Computed values

[LAK ΔSCF on r2SCAN geometries] melt-quenched amorphous InGaZnO4 (quench rate 3 K/ps), Zn atom (with a share of the trapped electrons; neighbours O at 1.97, 2.04 and 2.16 Å; nearest metal Ga at 2.49 Å; 1.88 Å from the defect) at an O vacancy (charge 0; the missing O was bonded to 1 In, 1 Ga and 2 Zn; nearest metals Ga at 1.6 Å, Zn at 1.9 Å, Zn at 2.5 Å, In at 2.5 Å and Ga at 3.5 Å) (remark: not checked against measurements; a learned potential made the glass): core-level Zn 2p binding-energy shift (relative to its element's mean in the defect-free film) = -0.48 eV